r²SCAN gives Y2Sc4Au3C3 (C2/c) a formation enthalpy of -0.7 eV atom⁻¹.